DFT results

1. ε-CoSi, calculated at 600 K: r2SCAN third- to second-order force ratio F3/F2 in percent at classical thermal displacements 19, % of heat-carrying phonon scattering from 4ph processes 7, coherences' conductivity κC as a percentage of total lattice thermal conductivity 4